{"compound": "MoP4", "space_group": "C2/c, no. 15", "method": "r2SCAN with spin–orbit coupling", "remark": "The undoped crystal's own electrons and holes change the coefficient by 10 μV/K or more up to 10²⁰ per cm³ at 300 K, up to 10²⁰ at 600 K and up to 10²⁰ at 900 K, and the second set's often at heavier doping and lower temperature too. Those values, of which some even have their sign reversed, hang on the overlap, and on giving electrons and holes the same relaxation time. r2SCAN can close a real gap. HSE06 gives these bands a gap of 0.03 eV", "undoped electrical conductivity over relaxation time at 300 K [×10¹⁸ per Ω m s]": 18, "undoped electrical conductivity over relaxation time at 600 K [×10¹⁸ per Ω m s]": 22, "undoped electrical conductivity over relaxation time at 900 K [×10¹⁸ per Ω m s]": 26}